With harmonic transition-state theory on r2SCAN+rVV10//rev-vdW-DF2, we obtain for the splitting of surface-bound Si₂H₆ into 2 surface-bound SiH₃ fragments on the (110) face of molybdenum already carrying 2.9 (CH₃)₃CN per square nanometer (surface cell area 1.75 nm²) (remark: the same calculation in rev-vdW-DF2 missed its lab check on clean surfaces' barriers; an adsorbed state may be short-lived; the path may rise further; only an estimate, as no saddle converged) a log10 of the site-normalized backward rate constant in s⁻¹ at unit coverages, 300 °C of -27.6.